Computed values

Compound & Space group & Theory & Result \\
\hline
MgAl2I8 & C2/m & r2SCAN+rVV10 & energy above hull (E_hull) 7 meV/atom; cohesive energy of the solid 2.77 eV per atom; ρ 4.19 g/cm^3; spin-orbit-corrected formation energy per atom -0.854 eV per atom \\
Au2Ca3Sb2 & C2/m, #12 & r2SCAN+rVV10 & average Ca Bader charge 1.41 e; average Au Bader charge -0.92 e; average Sb Bader charge -1.20 e \\
Zr2Cu4Zn5 & Fmmm & r²SCAN & minimum copper–zinc bond distance d_min 2.42 Å; closest Zn–Zn contact distance 2.42 Å; minimum zirconium–copper bond distance d_min 2.84 Å \\
KGeH3 (potassium germyl) & P21/m, #11 & HSE & calculated electronic band gap 3.11 eV \\
ZrSc2 & C2/m, #12 & r²SCAN & intraband plasma frequency 2.40 eV; r.m.s. Fermi speed 2.38 ×10⁵ m/s; product of electrical resistivity ρ and carrier mean free path λ 21.7 ×10⁻¹⁶ Ω m²; lowest Drude plasma frequency 2.00 eV; Drude plasma energy (maximum over directions) 2.79 eV; best-axis ρλ 15.7 ×10⁻¹⁶ Ω m² \\
Fe4NiMgO8 & R3m, #160 & r2SCAN+U & site-projected magnetic moment of Ni 1.67 Bohr magnetons \\
SnCoSb & Pmn21, #31 & r²SCAN & EFG Vzz (Sb) -20.3 ×10²¹ V/m²; asymmetry parameter of the electric field gradient at Sb 0.55; magnitude of e²qQ/h at the Sb site 266 MHz; highest ν_NQR(Sb) 75.9 MHz \\
C14H14N12O6Zn & P-1, #2 & HSE & calculated direct gap Eg^dir 4.16 eV; calculated SOC-corrected band gap 4.14 eV \\